* Ga2B3 in C2/m: r²SCAN ΔHf 0.07 eV/atom